DFT results

formula & space group & system & functional & remark & result \\
\hline
In$_3$HfSc$_2$ & P4/mmm, tetragonal & (110) slab, t$_{film}$ = 8.9 Å & DFT-HSE06 & - & near-Fermi-level density of states (DOS, window half-width ≈ 0.2 eV) 0.611 states/eV per atom \\
YLaS$_2$ & R$\bar{3}$m, rhombohedral & (11$\bar{2}$0) slab, t$_{film}$ = 5.9 Å & MS-PBEl & - & near-Fermi-level density of states (DOS, window half-width ≈ 0.2 eV) 0.497 states/eV per atom \\
Co$_7$Mn$_3$ & P4/mmm, tetragonal & (101) slab, t$_{film}$ = 4.8 Å & DFT-HSE06 & not the ground state; doubtful & near-Fermi-level density of states (DOS, window half-width ≈ 0.2 eV) 0.238 states/eV per atom; spin polarization near E$_F$ 4.75 % \\
AlB2-type thorium disilicide & - & (11$\bar{2}$0) slab, t$_{film}$ = 12.3 Å & r²SCAN+SOC & - & near-Fermi-level density of states (DOS, window half-width ≈ 0.2 eV) 0.557 states/eV per atom \\
Au$_7$Pd$_5$ & - & (100) slab, ~13 Å thick ({10-12} of the parent hexagonal lattice), outermost Au replaced by Cd & DFT-HSE06 & - & near-Fermi-level density of states (DOS, window half-width ≈ 0.2 eV) 0.266 states/eV per atom \\
ScHfZn2 & P4/mmm & (110) surface, 9.2 Å film & DFT-PBEsol & - & near-Fermi-level density of states (DOS, window half-width ≈ 0.2 eV) 0.982 states/eV per atom \\
Y$_4$Ge$_2$N & I4/mmm, tetragonal & - & DFT-r2SCAN & - & near-Fermi-level density of states (DOS, window half-width ≈ 0.2 eV) 0.698 states/eV per atom \\
Y$_4$La & R$\bar{3}$m, rhombohedral & - & DFT-PBEsol & - & near-Fermi-level density of states (DOS, window half-width ≈ 0.2 eV) 1.433 states/eV per atom; isotropic shear modulus μ (Hill approximation) 24.19 GPa; E$_{Hill}$ 60.21 GPa; single-crystal elastic constant C11 77.96 GPa; single-crystal elastic constant C12 22.11 GPa; single-crystal elastic constant C13 18.03 GPa \\
Cs2BiF6 & P-3m1 & (10-10) surface, 16.8 Å film & DFT (LDA) & doubtful: the average over energy may be far from the value at the Fermi level itself, and can even change the other way & near-Fermi-level density of states (DOS, window half-width ≈ 0.2 eV) 0.560 states/eV per atom \\
Zn$_2$BaSi$_2$ & I4/mmm, tetragonal & - & HISS+SOC & - & near-Fermi-level density of states (DOS, window half-width ≈ 0.2 eV) 0.137 states/eV per atom \\
Pt4Au5 & I4/mmm & - & DFT-PBEsol & - & near-Fermi-level density of states (DOS, window half-width ≈ 0.2 eV) 0.755 states/eV per atom \\
NiTi$_2$ & - & (101) slab, ~14 Å thick ({310} of the parent cubic lattice) & vdW-DF3-opt2 & - & near-Fermi-level density of states (DOS, window half-width ≈ 0.2 eV) 0.974 states/eV per atom \\
AlAg$_2$Sc$_2$ & Cmmm, orthorhombic & (110) slab, t$_{film}$ = 8.4 Å & OFR2 & - & near-Fermi-level density of states (DOS, window half-width ≈ 0.2 eV) 0.913 states/eV per atom \\
CeCu2Si2 & - & (100) film, about 8 Å thick & HSE12s & - & near-Fermi-level density of states (DOS, window half-width ≈ 0.2 eV) 0.579 states/eV per atom \\
RuLaNAs & P4/nmm, tetragonal & (100) slab, t$_{film}$ = 4.0 Å & r²SCAN+SOC & - & near-Fermi-level density of states (DOS, window half-width ≈ 0.2 eV) 0.631 states/eV per atom \\
CaPdCuGa & R3m & (11-20) surface, 12.8 Å film & DFT-PBEsol & - & near-Fermi-level density of states (DOS, window half-width ≈ 0.2 eV) 0.525 states/eV per atom \\